DFT results

## W₆Mn₆C (Fd3̄m)
DFT-r2SCAN results
electron occupation of the 5d subshell per tungsten atom: 5.0
occupied W 5d band centre relative to E_F: -3.02 eV
electron occupation of the 3d subshell per manganese atom: 5.8
occupied Mn 3d band centre relative to E_F: -2.63 eV
electron occupation of the 2p subshell per carbon atom: 3.3
occupied C 2p band centre relative to E_F: -5.51 eV

## SrSnSe₂ (P2₁/c)
r²SCAN+rVV10 results
electron occupation of the 5s subshell per tin atom: 1.8
VBM-referenced center of mass of the occupied Sn 5s partial DOS: -5.83 eV
electron occupation of the 5p subshell per tin atom: 1.9
electron occupation of the 4p subshell per selenium atom: 4.9
VBM-referenced center of mass of the occupied Se 4p partial DOS: -2.54 eV

## Mg₆PdSn₂ (P6̄2m)
DFT-r2SCAN results
electron occupation of the 4d subshell per palladium atom: 9.7
occupied Pd 4d band centre relative to E_F: -3.38 eV
electron occupation of the 5s subshell per tin atom: 1.8
occupied Sn 5s band centre relative to E_F: -7.38 eV
electron occupation of the 5p subshell per tin atom: 4.0
occupied Sn 5p band centre relative to E_F: -2.60 eV

## Ni6PdO8 (Fm-3m)
r²SCAN+U results
electron occupation of the 3d subshell per nickel atom: 8.2
VBM-referenced center of mass of the occupied Ni 3d partial DOS: -2.64 eV
electron occupation of the 4d subshell per palladium atom: 7.9
VBM-referenced center of mass of the occupied Pd 4d partial DOS: -3.73 eV
electron occupation of the 2p subshell per oxygen atom: 5.1
VBM-referenced center of mass of the occupied O 2p partial DOS: -3.19 eV

## C₁₈H₃₀Ag₆N₄O₁₈S₂ (P1̄)
r²SCAN+rVV10 results
electron occupation of the 2p subshell per nitrogen atom: 4.0
VBM-referenced center of mass of the occupied N 2p partial DOS: -6.09 eV
electron occupation of the 1s subshell per hydrogen atom: 0.5
VBM-referenced center of mass of the occupied H 1s partial DOS: -6.81 eV
electron occupation of the 3p subshell per sulfur atom: 1.3
VBM-referenced center of mass of the occupied S 3p partial DOS: -7.50 eV

## CrGeMoO₆ (P4₂nm)
r²SCAN+U results
electron occupation of the 4d subshell per molybdenum atom: 3.5
VBM-referenced center of mass of the occupied Mo 4d partial DOS: -4.30 eV
electron occupation of the 2p subshell per oxygen atom: 4.9
VBM-referenced center of mass of the occupied O 2p partial DOS: -3.71 eV

## CaRh6SbAs3 (P-6m2)
DFT-r2SCAN results
electron occupation of the 4d subshell per rhodium atom: 8.4
occupied Rh 4d band centre relative to E_F: -2.81 eV
electron occupation of the 5s subshell per antimony atom: 1.5
occupied Sb 5s band centre relative to E_F: -10.98 eV
electron occupation of the 5p subshell per antimony atom: 3.1
occupied Sb 5p band centre relative to E_F: -5.21 eV

## Ca₂AuZn₂P₃ (P6₃/mmc)
DFT-r2SCAN results
electron occupation of the 5d subshell per gold atom: 9.4
occupied Au 5d band centre relative to E_F: -6.17 eV
electron occupation of the 3d subshell per zinc atom: 10
occupied Zn 3d band centre relative to E_F: -8.43 eV
electron occupation of the 3p subshell per phosphorus atom: 4.7
occupied P 3p band centre relative to E_F: -3.95 eV

## Cr₂V₄S₉ (C2/c)
DFT-r2SCAN results
electron occupation of the 3d subshell per chromium atom: 4.7
occupied Cr 3d band centre relative to E_F: -2.65 eV
electron occupation of the 3d subshell per vanadium atom: 3.7
occupied V 3d band centre relative to E_F: -2.14 eV
electron occupation of the 3p subshell per sulfur atom: 4.7
occupied S 3p band centre relative to E_F: -3.57 eV

## LaPdCuGe₂ (P4/nmm)
DFT-r2SCAN results
electron occupation of the 3d subshell per copper atom: 9.7
occupied Cu 3d band centre relative to E_F: -3.22 eV
electron occupation of the 4s subshell per germanium atom: 1.4
occupied Ge 4s band centre relative to E_F: -8.67 eV
electron occupation of the 4p subshell per germanium atom: 2.9
occupied Ge 4p band centre relative to E_F: -3.01 eV

## Zr₂Pd₂Al (P4/mbm)
DFT-r2SCAN results
electron occupation of the 4d subshell per zirconium atom: 2.9
occupied Zr 4d band centre relative to E_F: -2.45 eV
electron occupation of the 4d subshell per palladium atom: 9.1
occupied Pd 4d band centre relative to E_F: -4.08 eV
electron occupation of the 3p subshell per aluminum atom: 2.4
occupied Al 3p band centre relative to E_F: -2.51 eV

## Zr₂CoSi (P2₁/m)
DFT-r2SCAN results
electron occupation of the 4d subshell per zirconium atom: 3.1
occupied Zr 4d band centre relative to E_F: -1.95 eV
electron occupation of the 3d subshell per cobalt atom: 7.8
occupied Co 3d band centre relative to E_F: -2.02 eV
electron occupation of the 3p subshell per silicon atom: 3.1
occupied Si 3p band centre relative to E_F: -2.97 eV

## La2Mo2O7 (I41/a)
r²SCAN+U results
electron occupation of the 5d subshell per lanthanum atom: 1.1
VBM-referenced center of mass of the occupied La 5d partial DOS: -4.40 eV
electron occupation of the 4f subshell per lanthanum atom: 0.2
VBM-referenced center of mass of the occupied La 4f partial DOS: -3.35 eV
electron occupation of the 4d subshell per molybdenum atom: 3.7
VBM-referenced center of mass of the occupied Mo 4d partial DOS: -3.84 eV

## UIr₂Zn₂₀ (Fd3̄m)
DFT-r2SCAN results
electron occupation of the 3d subshell per zinc atom: 10
occupied Zn 3d band centre relative to E_F: -7.59 eV

## HfCoSi (Pnma)
DFT-r2SCAN results
electron occupation of the 5d subshell per hafnium atom: 3.2
occupied Hf 5d band centre relative to E_F: -2.77 eV
electron occupation of the 3d subshell per cobalt atom: 7.9
occupied Co 3d band centre relative to E_F: -2.11 eV
electron occupation of the 3p subshell per silicon atom: 3.1
occupied Si 3p band centre relative to E_F: -3.67 eV

## Ta₄Nb₅Mo (P4/mmm)
DFT-r2SCAN results
electron occupation of the 5d subshell per tantalum atom: 3.9
occupied Ta 5d band centre relative to E_F: -1.66 eV
electron occupation of the 4d subshell per niobium atom: 4.3
occupied Nb 4d band centre relative to E_F: -1.77 eV
electron occupation of the 4d subshell per molybdenum atom: 5.3
occupied Mo 4d band centre relative to E_F: -1.86 eV